Task: estimate the Meep, on r2SCAN+rVV10 result for Pr₄GeSbTe₂ (P2/m).
Answer: WGP extinction ratio at 193 nm 18.6 dB and wire-grid polarizer transmittance at 193 nm 30 %

Q: What does r²SCAN give for Zr₂S(100) surface (Pnnm)?
A: The E_surf is 1.28 J/m^2.